First-principles data

At the HSE06 on r2SCAN geometries level, InAlP₂ in space group P-4m2 doped to 1.4×10²¹ cm⁻³ with S on the P sublattice (6.25% of sites) (ordered alloy, periodic array of neutral dopants, at the undoped r2SCAN lattice, no spin-orbit coupling) (remark: not checked against measurements) shows a Fermi level relative to the conduction band minimum in the rigid-band model of the undoped host with the same number of electrons of 0.415 eV and a D(E_F) for rigid bands of the pure host at matched electron density of 6.9e+21 per eV per cm³.
At the HSE06 on r2SCAN geometries level, In2O3 (Ia-3) with Ce on 6.25% of the In sites (1.9×10²¹ cm⁻³) (periodic array of neutral dopants, site beside 6 O, at the undoped r2SCAN lattice, site symmetry 2, no spin-orbit coupling) (remark: not checked against measurements; another form is close in energy, and other methods may prefer it; dopant states pin the Fermi level, so the carrier count is an estimate) shows a Fermi level relative to the conduction band minimum in the rigid-band model of the undoped host with the same number of electrons of 0.642 eV and a D(E_F) for rigid bands of the pure host at matched electron density of 8.3e+20 per eV per cm³.
According to LAK on r2SCAN geometries, Sb_Ge-doped rutile-type GeO₂ (P42/mnm) at 6.25% Ge-site occupancy (2.2×10^21 cm^-3) (periodic array of neutral dopants, at the undoped r2SCAN lattice, no spin-orbit coupling) (remark: not checked against measurements) has a Fermi level relative to the conduction band minimum in the rigid-band model of the undoped host with the same number of electrons of 1.546 eV and a D(E_F) for rigid bands of the pure host at matched electron density of 3e+21 per eV per cm³.
According to TASK on r2SCAN geometries, cubic SiC (3C, F-43m) with 3.12% of the carbon atoms replaced by selenium (1.5×10²¹ cm⁻³) (periodic array of neutral dopants, at the undoped r2SCAN lattice, no spin-orbit coupling) (remark: not checked against measurements; the Fermi level is uncertain) has a Fermi energy measured from the bottom of the conduction band of 0.765 eV.
According to LAK on r2SCAN geometries, cubic BN (F-43m) with S on 1.56% of the N sites (1.3×10²¹ cm⁻³) (periodic array of neutral dopants, at the undoped r2SCAN lattice, no spin-orbit coupling) (remark: not checked against measurements) has a penetration of the Fermi level into the conduction band of the impurity-free host with as many electrons in a uniform positive background of 0.468 eV.
At the HSE06 on r2SCAN geometries level, BAs (F-43m) with Ge on 1.56% of the B sites (5.7×10²⁰ cm⁻³) (periodic array of neutral dopants, at the undoped r2SCAN lattice, no spin-orbit coupling) (remark: not checked against measurements) shows a Fermi level relative to the conduction band minimum in the rigid-band model of the undoped host with the same number of electrons of 0.205 eV and a D(E_F) for rigid bands of the pure host at matched electron density of 4.5e+21 per eV per cm³.
At the TASK on r2SCAN geometries level, cubic SrTiO3 (Pm-3m) with Nb on 3.7% of the Ti sites (6.2×10²⁰ cm⁻³) (periodic array of neutral dopants, at the undoped r2SCAN lattice, no spin-orbit coupling) (remark: not checked against measurements; forms that distort the whole host were lower) shows a penetration of the Fermi level into the conduction band of the impurity-free host with as many electrons in a uniform positive background of 0.103 eV.
At the LAK on r2SCAN geometries level, the F-43m phase of AlAs with S-for-As substitution at 6.25% of the As positions (doping level 1.4×10²¹ cm⁻³) (periodic array of neutral dopants, at the undoped r2SCAN lattice, no spin-orbit coupling) (remark: not checked against measurements) shows a penetration of the Fermi level into the conduction band of the impurity-free host with as many electrons in a uniform positive background of 0.446 eV.
At the TASK on r2SCAN geometries level, Ge_B-doped cubic BN (F-43m) at 6.25% B-site occupancy (5.3×10^21 cm^-3) (periodic array of neutral dopants, at the undoped r2SCAN lattice, no spin-orbit coupling) (remark: not checked against measurements) shows a Fermi level relative to the conduction band minimum in the rigid-band model of the undoped host with the same number of electrons of 1.193 eV and a D(E_F) for rigid bands of the pure host at matched electron density of 7.5e+21 per eV per cm³.
According to TASK on r2SCAN geometries, InGaZnO₄ (R3m) with [La_Zn] = 7.7×10²⁰ cm⁻³ (6.25% of all Zn sites) (crystal with Ga and Zn in separate layers, periodic array of neutral dopants, at the undoped r2SCAN lattice, no spin-orbit coupling) (remark: not checked against measurements) has a Fermi energy measured from the bottom of the conduction band of 0.902 eV.
According to TASK on r2SCAN geometries, MgZnO₂ (space group 26, Pmc2₁) with an In concentration of 6.6×10²⁰ cm⁻³ on Zn sites (3.12% of them) (ordered alloy, periodic array of neutral dopants, at the undoped r2SCAN lattice, no spin-orbit coupling) (remark: not checked against measurements) has a Fermi energy measured from the bottom of the conduction band of 0.594 eV.
At the LAK on r2SCAN geometries level, α-Ga2O3 (R-3c) with Sn on 6.25% of the Ga sites (2.6×10²¹ cm⁻³) (periodic array of neutral dopants, at the undoped r2SCAN lattice, no spin-orbit coupling) (remark: not checked against measurements) shows a penetration of the Fermi level into the conduction band of the impurity-free host with as many electrons in a uniform positive background of 1.792 eV.
According to r²SCAN, cubic SrTiO3 (Pm-3m) with Sb on 3.7% of the Ti sites (6.2×10²⁰ cm⁻³) (periodic array of neutral dopants, at the undoped r2SCAN lattice, no spin-orbit coupling) (remark: not checked against measurements; forms that distort the whole host were lower) has a Fermi level relative to the conduction band minimum in the rigid-band model of the undoped host with the same number of electrons of 0.112 eV and a D(E_F) for rigid bands of the pure host at matched electron density of 9.3e+21 per eV per cm³.
According to TASK on r2SCAN geometries, heavily F-doped In₂O₃ (Ia-3) with 1.04% substitution on the O sublattice (4.8×10²⁰ cm⁻³) (periodic array of neutral dopants, at the undoped r2SCAN lattice, no spin-orbit coupling) (remark: not checked against measurements) has a penetration of the Fermi level into the conduction band of the impurity-free host with as many electrons in a uniform positive background of 0.761 eV.
According to HSE06 on r2SCAN geometries, Cl_O-doped α-Ga₂O₃ (R-3c) at 4.17% O-site occupancy (2.6×10^21 cm^-3) (periodic array of neutral dopants, at the undoped r2SCAN lattice, no spin-orbit coupling) (remark: not checked against measurements) has a penetration of the Fermi level into the conduction band of the impurity-free host with as many electrons in a uniform positive background of 1.926 eV.
At the r2SCAN on r2SCAN+rVV10 geometries level, bromine-doped 2H-WSe₂ (P63/mmc) at a doping level of 5.0×10²⁰ atoms/cm³ (1.56% Se-site substitution) (bulk layered crystal, periodic array of neutral dopants, at the undoped r2SCAN+rVV10 lattice, no spin-orbit coupling) (remark: not checked against measurements) shows a penetration of the Fermi level into the conduction band of the impurity-free host with as many electrons in a uniform positive background of 0.133 eV.